Computed values

With DFT-HSE06, we obtain for Sc on Hf's site next to W on Hf's site in monoclinic HfO2 (P21/c) (in its lowest form at each charge) (remark: not checked against measurements) a ΔV_rel (q = -1, E_F = E_V) of -2.4 Å³ and an Ω_rel for q = -1 with E_F at the conduction-band minimum of -2.4 Å³.